First-principles data

When interstitial H in BaNb2O4 in Pbcm is calculated with the study of a defect in HSE06 (with r2SCAN's lattice and size correction), the HSE06 formation energy of H_i⁺ at the VBM (H2 gas reference) is 1.68 eV.
When interstitial H in kappa-Ga2O3 in Pna21 is calculated with the study of a defect in HSE06 (with r2SCAN's lattice and size correction), the HSE06 formation energy of H_i⁺ at the VBM (H2 gas reference) is -2.71 eV.
We ran the study of a defect in HSE06 (with r2SCAN+rVV10's lattice and size correction) on the hydrogen interstitial in HgRb2F4 in Cmce, orthorhombic and found that its HSE06 formation energy of H_i⁺ at the VBM (H2 gas reference) is -2.05 eV.